Calculated properties

Crystal  Symmetry  System  Theory  Result
Ga2Ge2O7  No. 14  (100) surface  r2SCAN  surface energy 0.6 J/m²
Sr4LaO(BO3)3  No. 8  -  HSE06  calculated band gap 5.7 eV
La2SnSb  Cmcm  -  r²SCAN+rVV10  shear modulus 30 GPa; Young's modulus 77 GPa
Bi2Sn3Se6  No. 166  point defect Va_{Se}^{0}  r2SCAN  change of the net moment by a vacancy 0.00 μB